Simulation summary

We ran N12-SX on Ag2CaIn (space group Fm-3m, No. 225) (pressure: 6 GPa) and found that its near-Fermi-level density of states (DOS, window half-width ≈ 0.2 eV) is 0.326 states/eV per atom and its average Fermi velocity is 9.908 10⁵ m/s.
When B3 BeTe (shear strain of +6.75% between the [110] and [001] directions) is calculated with PET-OMAD-S (machine-learned potential), the strain energy is 15.31 meV per atom and the shear stress τ is 3.327 GPa.
We ran MACE-MPA-0 (machine-learned potential) on CuKMgSe2 (space group P2/c, No. 13) and found that its volume is 28 Å3/atom.
We ran DFT (PBEsol) on Ba2GeS4 (space group P2_1/m, No. 11) (remark: without LO-TO splitting) and found that its ω_max(Γ) is 399 cm-1.
We ran HSE12s on ScCu4Al (space group F-43m) (remark: without LO-TO splitting) and found that its ω_max(Γ) is 316 cm-1.
We ran DFT (r2SCAN) on Ga4O8Sn (space group C2/m, No. 12) and found that its average electron effective mass is 0.27 m_0.
We ran DSH+SOC on CdHgMgS4Zn (space group Pm, No. 6) and found that its calculated electronic band gap is 2.9 eV.
When AlAuTe4Zn2 (space group I-42m, No. 121) is calculated with DFT-LDA (remark: doubtful: it includes the strain energy of another functional's geometry), the formation enthalpy is -0.3 eV per atom.
We ran DFT (r2SCAN) on Ge2LuO7Sc (space group C2, No. 5) and found that its lowest optical phonon frequency at Γ (imaginary shown as negative) is 82.22 cm-1.
When ordered Ta1.5Nb0.5W (space group P4/mmm, No. 123) is calculated with DFT (r2SCAN), the lowest optical phonon frequency at Γ (imaginary shown as negative) is 62.32 cm-1.
We ran r2SCAN+D3(BJ) on AgAsF12Sb (space group P1, No. 1) and found that its formation enthalpy is -2.1 eV per atom.
We ran DFT (r2SCAN) on Sc2AlGa (space group P4/mmm) and found that its near-Fermi-level density of states (DOS, window half-width ≈ 0.2 eV) is 0.392 states/eV per atom, its average Fermi velocity is 4.301 10⁵ m/s, its direction-averaged Drude plasma frequency is 3.756 eV, its intraband plasma energy for polarisation parallel to the basal plane is 3.737 eV, its Drude plasma energy ħω_p along the c axis is 3.792 eV and its orientation-averaged ρλ product is 18.95 10⁻¹⁶ Ω m².